| Crystal | Case | Method | Remark | E(+2/+1) − EV, with EV of Si0.75Ge0.25 [eV] | EC − Et (+2/+1, Si0.75Ge0.25) [eV] | ε(+2/+1) − E_VBM, a-SiO2 [eV] | Conduction band minimum of amorphous SiO2 minus the (+2/+1) charge transition level [eV] |
|---|---|---|---|---|---|---|---|
| an O vacancy near the interface of SiO2 on Si0.75Ge0.25(110) strained to Si | 2.4 Å into the amorphous SiO2 from interface 1, at a site bonded to 2 Si | HSE06 hybrid DFT | one site in one model; a metastable level; not converged with the cell's size; this method missed its lab check | 0.16 | 0.73 | 3.97 | 3.50 |